r2SCAN gives a (101)-oriented surface of tetragonal strontium rhodium silicide (SrRhSi₃) (space group No. 107) a surface energy σ of 1.1 J m⁻².
r2SCAN gives orthorhombic barium zinc oxide (Ba₃Zn₇O₁₀) (space group No. 36) an ε_elec from r2SCAN of 4.21.
r2SCAN gives rhombohedral Sc₂BS (space group No. 166) a B_0 of 108 GPa.
HSE06 predicts that cubic intermetallic Cs₂Zn₃Sn₂ (space group No. 199) has a calculated minimum direct band gap of 0.77 eV, a calculated band gap including spin-orbit coupling of 0.74 eV, a crystallographic density D_x of 4.15 g/cm^3 and an E_compound − E_competing phases of 122 meV/atom.